{"compound": "A15 GeNb3", "method": "vdW-DF3-opt1", "density of states within about 0.4 eV of the Fermi level [states/eV per atom]": 1.110}
{"compound": "BeS2Zn", "space_group": "I-42d, #122", "system": "(110) face, 3.6 Å film", "method": "HSE06", "surface energy [J/m2]": 0.4}
{"compound": "Pt3Ru2", "space_group": "R-3m, #166", "system": "(10-11) face, 4.7 Å film", "method": "v2-sregTM", "work function [eV]": 5.2}
{"compound": "CoLaN3", "space_group": "C2/m, #12", "system": "(010) face, 6.0 Å film", "method": "r2SCAN", "electron affinity [eV]": 2.4}